Crystal & Symmetry & Case & Theory & E_f(V_O) at the surface [eV] \\
\hline
monoclinic ZnScMo3O8 & Cc, no. 9 & - & r2SCAN+U & 4.33 \\
Ba2Co(PO4)2 & P21/c & - & r2SCAN+U & 4.58 \\
monoclinic Fe3CrV4O16 & P2/m, no. 10 & element: O & r2SCAN+U & 2.99 \\
monoclinic Y2MnFeO6 & P21/c, no. 14 & - & r2SCAN+U & 2.54 \\
orthorhombic La4Zn3O9 & Pnma, no. 62 & - & DFT-r2SCAN & 5.01 \\
epsilon-Ag2V4O11 & - & - & DFT-r2SCAN & 2.58 \\
monoclinic KV3O7 & C2/m, no. 12 & - & r2SCAN+U & 2.52 \\
triclinic Na5Mn2(CO3)2(PO4)2 & P-1, no. 2 & - & r2SCAN+U & 4.89 \\
tetragonal Gd2Mo3O12 & - & - & DFT-r2SCAN & 4.37 \\
CaMgSi2O6 diopside & - & - & DFT-r2SCAN & 5.11 \\
FeVMoO7 & P-1 & - & r2SCAN+U & 2.87 \\
monoclinic Pb2Ti3O8 & C2/m, no. 12 & - & DFT-r2SCAN & 4.88 \\
triclinic ZnMoO4 & - & - & r2SCAN+U & 4.48 \\
monoclinic NaV4O9 & Pc, no. 7 & - & r2SCAN+U & 2.96 \\
Mn2SiO4 olivine & - & element: O, face: (2 1 0) & r2SCAN+U & 4.55 \\
orthorhombic V2O5 & Cmcm, no. 63 & element: O & r2SCAN+U & 1.89 \\
monoclinic CrP3O9 & P21/c, no. 14 & - & r2SCAN+U & 3.38 \\
monoclinic LaMoO4 & C2/c, no. 15 & - & r2SCAN+U & 4.16 \\
monoclinic NaNdFeWO6 & P21, no. 4 & - & r2SCAN+U & 5.02 \\
trigonal NdHfSbO6 & P312, no. 149 & - & DFT-r2SCAN & 2.86 \\
triclinic ScWO4 & P-1, no. 2 & element: O, face: (1 1 -1) & DFT-r2SCAN & 4.48 \\
Ca2MgWO6 & P21/c & - & DFT-r2SCAN & 5.30 \\
M'-LuTaO4 & - & - & DFT-r2SCAN & 6.91 \\
orthorhombic Y3MoO7 & C2221, no. 20 & - & r2SCAN+U & 4.02 \\
ZnGeO3 ilmenite & - & - & DFT-r2SCAN & 4.50 \\
KTaO3 & Pm-3m & element: O, face: (3 1 0) & DFT-r2SCAN & 4.84 \\
tetragonal AcVO4 & I41/amd, no. 141 & - & r2SCAN+U & 4.72 \\
BaSb2O6 & P-31m & - & DFT-r2SCAN & 3.38 \\
AlTaO4 & Pbcn & - & DFT-r2SCAN & 6.37 \\
ilmenite-type MnGeO3 & R-3, no. 148 & - & r2SCAN+U & 4.87 \\
monoclinic KUVO6 & P21/c, no. 14 & - & DFT-r2SCAN & 3.87 \\
calcite-type ScBO3 & R-3c & - & r2SCAN+U & 6.68 \\